Simulation summary

With r2SCAN+rVV10, we obtain for monoclinic Sb<sub>3</sub>SBr<sub>7</sub> (Cm) an electron mass within layers of 0.36 m_e, an electron density of states mass of 0.51 m_e, an effective density of conduction states at 300 K of 9.1e+18 per cm³, a distance to the next conduction band of 0.55 eV, a hole mass of 1.6 m_e and a hole mass within layers of 1.4 m_e.
With r2SCAN+rVV10, we obtain for monoclinic LaBiCl<sub>6</sub> (lanthanum bismuth chloride) (C2/m) an electron mass within layers of 1.7 m_e, an electron density of states mass of 6.8 m_e, an effective density of conduction states at 300 K of 4.5e+20 per cm³, a distance to the next conduction band of 0.00 eV, a hole mass of 1.2 m_e and a hole mass within layers of 0.84 m_e.
With r2SCAN+rVV10, we obtain for monoclinic AgSnCl<sub>6</sub> (silver tin chloride) (C2/m) an electron mass within layers of 6.5 m_e, an electron density of states mass of 11 m_e, an effective density of conduction states at 300 K of 8.8e+20 per cm³, a distance to the next conduction band of its spin of 2.11 eV, a hole mass of 7.5 m_e and a hole mass within layers of 8.5 m_e.
With r2SCAN+rVV10, we obtain for monoclinic BiGaTe (bismuth gallium telluride) (Cm) an electron mass within layers of 0.36 m_e, an electron density of states mass of 0.99 m_e, an effective density of conduction states at 300 K of 2.5e+19 per cm³, a distance to the next conduction band of 0.80 eV, a hole mass of 0.31 m_e and a hole mass within layers of 0.32 m_e.
Calculations on TlAlOS (Pca21) with r2SCAN+rVV10 yield an electron mass within layers of 0.41 m_e, an electron density of states mass of 1.8 m_e, an effective density of conduction states at 300 K of 5.9e+19 per cm³, a distance to the next conduction band of 0.74 eV, a hole mass of 0.96 m_e and a hole mass within layers of 0.65 m_e.
With r2SCAN+rVV10, we obtain for triclinic ordered SnSe<sub>1.5</sub>S<sub>0.5</sub> (P-1) an electron mass within layers of 0.32 m_e, an electron density of states mass of 0.64 m_e, an effective density of conduction states at 300 K of 1.3e+19 per cm³, a distance to the next conduction band of 0.01 eV, a hole mass of 1.0 m_e and a hole mass within layers of 1.0 m_e.
With r2SCAN+rVV10, we obtain for PbCdI4 (lead cadmium iodide) (C2/m, #12) an electron mass within layers of 0.39 m_e, an electron density of states mass of 0.50 m_e, an effective density of conduction states at 300 K of 8.8e+18 per cm³, a distance to the next conduction band of 0.63 eV, a hole mass of 0.94 m_e and a hole mass within layers of 0.85 m_e.
With r2SCAN+rVV10, we obtain for triclinic AgBi<sub>2</sub>F<sub>12</sub> (silver bismuth fluoride) (P-1) an electron mass within layers of 21 m_e, an electron density of states mass of 14 m_e, an effective density of conduction states at 300 K of 1.4e+21 per cm³, a distance to the next conduction band of its spin of 0.79 eV, a hole mass of 13 m_e and a hole mass within layers of 9.1 m_e.